Calculated properties

Ba2Mg2SnSi [P4mm, tetragonal] was studied in r²SCAN, where its mean Bader basin volume (Ba) equals 31.9 Å³, its mean Bader basin volume (Mg) equals 8.2 Å³, its mean Bader basin volume (Sn) equals 54.6 Å³ and its mean Bader basin volume (Si) equals 50.0 Å³.

Sr2YTe3 [C2/m, monoclinic] was studied in r2SCAN+rVV10, where its mean Bader basin volume (Sr) equals 20.2 Å³, its mean Bader basin volume (Y) equals 17.8 Å³ and its mean Bader basin volume (Te) equals 47.9 Å³.

Ag3Ga [Imm2, orthorhombic] was studied in r²SCAN, where its mean Bader basin volume (Ag) equals 17.4 Å³ and its mean Bader basin volume (Ga) equals 15.5 Å³.

Within r²SCAN, EuPd2P2 [I4/mmm] is found to have a mean Bader basin volume (Eu) of 17.7 Å³, a mean Bader basin volume (Pd) of 17.0 Å³ and a mean Bader basin volume (P) of 17.0 Å³.

Within r²SCAN, NaAgGaF6 [P42nm, tetragonal] is found to have a mean Bader basin volume (Na) of 7.8 Å³, a mean Bader basin volume (Ag) of 15.5 Å³, a mean Bader basin volume (Ga) of 6.6 Å³ and a mean Bader basin volume (F) of 14.5 Å³.

Within r²SCAN, K2Cr3As3 [Amm2, orthorhombic] is found to have a mean Bader basin volume (K) of 23.5 Å³, a mean Bader basin volume (Cr) of 12.7 Å³ and a mean Bader basin volume (As) of 35.5 Å³.

La4InSbN [Cmcm, orthorhombic] was studied in r2SCAN+rVV10, where its mean Bader basin volume (La) equals 25.4 Å³, its mean Bader basin volume (In) equals 45.7 Å³, its mean Bader basin volume (Sb) equals 45.8 Å³ and its mean Bader basin volume (N) equals 15.1 Å³.

Within r²SCAN, SrRu2Sn2B [P4/mmm, tetragonal] is found to have a mean Bader basin volume (Sr) of 18.6 Å³, a mean Bader basin volume (Ru) of 18.4 Å³, a mean Bader basin volume (Sn) of 24.4 Å³ and a mean Bader basin volume (B) of 10.3 Å³.

Within r²SCAN, SrWON2 [P1, triclinic] is found to have a mean Bader basin volume (Sr) of 15.6 Å³, a mean Bader basin volume (W) of 9.7 Å³, a mean Bader basin volume (O) of 12.6 Å³ and a mean Bader basin volume (N) of 13.3 Å³.

Within r²SCAN, RhIr [R-3m, rhombohedral] is found to have a mean Bader basin volume (Rh) of 13.2 Å³ and a mean Bader basin volume (Ir) of 14.7 Å³.

RbRe3Br10 [C2/m, monoclinic] was studied in r2SCAN+rVV10, where its mean Bader basin volume (Rb) equals 27.5 Å³, its mean Bader basin volume (Re) equals 14.6 Å³ and its mean Bader basin volume (Br) equals 33.4 Å³.

Sr2ZrNbO6 [P4/mmm, tetragonal] was studied in r²SCAN, where its mean Bader basin volume (Sr) equals 17.1 Å³, its mean Bader basin volume (Zr) equals 9.6 Å³, its mean Bader basin volume (Nb) equals 9.8 Å³ and its mean Bader basin volume (O) equals 14.0 Å³.

Mg2AgAu3 [P4/mmm] was studied in r²SCAN, where its mean Bader basin volume (Mg) equals 5.6 Å³, its mean Bader basin volume (Ag) equals 16.6 Å³ and its mean Bader basin volume (Au) equals 25.7 Å³.

LaCuAl [P-62m, hexagonal] was studied in r²SCAN, where its mean Bader basin volume (La) equals 23.0 Å³, its mean Bader basin volume (Cu) equals 22.0 Å³ and its mean Bader basin volume (Al) equals 19.1 Å³.

La2Ni4AlP3 [P-4m2, tetragonal] was studied in r²SCAN, where its mean Bader basin volume (La) equals 19.3 Å³, its mean Bader basin volume (Ni) equals 14.0 Å³, its mean Bader basin volume (Al) equals 7.9 Å³ and its mean Bader basin volume (P) equals 17.9 Å³.

NiAuF [Cmc21, orthorhombic] was studied in r²SCAN, where its mean Bader basin volume (Ni) equals 10.4 Å³, its mean Bader basin volume (Au) equals 21.4 Å³ and its mean Bader basin volume (F) equals 12.4 Å³.

C24H20N4 [I-42m, tetragonal] was studied in r2SCAN+rVV10, where its mean Bader basin volume (C) equals 10.0 Å³, its mean Bader basin volume (H) equals 6.3 Å³ and its mean Bader basin volume (N) equals 11.8 Å³.

Within r²SCAN, LaRh2GaSn [P4/nmm, tetragonal] is found to have a mean Bader basin volume (La) of 22.0 Å³, a mean Bader basin volume (Rh) of 21.9 Å³, a mean Bader basin volume (Ga) of 15.5 Å³ and a mean Bader basin volume (Sn) of 20.6 Å³.

Within r²SCAN, ZrCo3Al2 [P4/mmm, tetragonal] is found to have a mean Bader basin volume (Zr) of 13.2 Å³, a mean Bader basin volume (Co) of 17.6 Å³ and a mean Bader basin volume (Al) of 6.5 Å³.

Within r2SCAN+U, LiFeSe4O10 [Pnc2, orthorhombic] is found to have a mean Bader basin volume (Li) of 3.2 Å³, a mean Bader basin volume (Fe) of 7.8 Å³, a mean Bader basin volume (Se) of 13.7 Å³ and a mean Bader basin volume (O) of 14.5 Å³.

Li3In2(PO4)3 [R-3] was studied in r²SCAN, where its mean Bader basin volume (Li) equals 3.2 Å³, its mean Bader basin volume (In) equals 11.4 Å³, its mean Bader basin volume (P) equals 2.8 Å³ and its mean Bader basin volume (O) equals 16.2 Å³.

CsCdPbAs2 [C2/m, monoclinic] was studied in r2SCAN+rVV10, where its mean Bader basin volume (Cs) equals 35.3 Å³, its mean Bader basin volume (Cd) equals 22.6 Å³, its mean Bader basin volume (Pb) equals 32.5 Å³ and its mean Bader basin volume (As) equals 31.5 Å³.

Within r²SCAN, Sr5SnSi2 [I4/mcm] is found to have a mean Bader basin volume (Sr) of 23.6 Å³, a mean Bader basin volume (Sn) of 71.1 Å³ and a mean Bader basin volume (Si) of 42.0 Å³.

Within r²SCAN, Rb2ClF6 [I4/mmm, tetragonal] is found to have a mean Bader basin volume (Rb) of 25.1 Å³, a mean Bader basin volume (Cl) of 10.1 Å³ and a mean Bader basin volume (F) of 16.0 Å³.

Within r²SCAN, Mg2IrAl3 [R-3m] is found to have a mean Bader basin volume (Mg) of 6.2 Å³, a mean Bader basin volume (Ir) of 45.1 Å³ and a mean Bader basin volume (Al) of 14.0 Å³.

Within r²SCAN, TaCoAs [P-62m, hexagonal] is found to have a mean Bader basin volume (Ta) of 13.7 Å³, a mean Bader basin volume (Co) of 11.6 Å³ and a mean Bader basin volume (As) of 16.2 Å³.

Pd7AgGa2 [I4/mmm, tetragonal] was studied in r²SCAN, where its mean Bader basin volume (Pd) equals 17.4 Å³, its mean Bader basin volume (Ag) equals 15.5 Å³ and its mean Bader basin volume (Ga) equals 11.2 Å³.

Within r²SCAN, Li3AuO2 [P42/mnm, tetragonal] is found to have a mean Bader basin volume (Li) of 3.1 Å³, a mean Bader basin volume (Au) of 30.5 Å³ and a mean Bader basin volume (O) of 15.8 Å³.

Within r²SCAN, Pd2ZnAl4 [P4/mmm, tetragonal] is found to have a mean Bader basin volume (Pd) of 29.7 Å³, a mean Bader basin volume (Zn) of 14.7 Å³ and a mean Bader basin volume (Al) of 8.6 Å³.

Within r²SCAN, BaNiZn3 [Cmcm] is found to have a mean Bader basin volume (Ba) of 25.6 Å³, a mean Bader basin volume (Ni) of 15.6 Å³ and a mean Bader basin volume (Zn) of 18.9 Å³.

Within r²SCAN, LiBeSb [P63mc] is found to have a mean Bader basin volume (Li) of 3.6 Å³, a mean Bader basin volume (Be) of 4.2 Å³ and a mean Bader basin volume (Sb) of 42.9 Å³.

Within r²SCAN, Nb4Mn2In5 [P2/m, monoclinic] is found to have a mean Bader basin volume (Nb) of 17.0 Å³, a mean Bader basin volume (Mn) of 13.9 Å³ and a mean Bader basin volume (In) of 22.3 Å³.